First-principles data

With MACE-MPA-0 (machine-learned potential), we obtain for MoPd4Ti (space group C2/m) a bulk modulus of 182 GPa.

With DFT (r2SCAN), we obtain for Cu3V (space group P63/mmc) (remark: not the ground state) a bulk modulus of 135 GPa.

Calculations on LaSeTeTl (space group P-6m2) (at the lattice parameters of YTlSeTe) with DFT (r2SCAN) yield a bulk modulus of 50 GPa.

Calculations on CrMnV2 (space group Fm-3m) with DFT (r2SCAN) yield a bulk modulus of 248 GPa.

Calculations on Al3Nb2Ru (space group P63/mmc) with DFT (r2SCAN) yield a bulk modulus of 179 GPa.

Calculations on In2N4ScY (space group Pmm2) with DFT-PBEsol yield a bulk modulus of 131 GPa.

Calculations on AuC4Cs2Cu (space group P4/mmm) with DFT (r2SCAN) yield a bulk modulus of 31 GPa.

Calculations on Au5MgZn2 (space group I4/mmm) (at the lattice parameters of MgAu5Ag2) with DFT-PBEsol yield a bulk modulus of 109 GPa.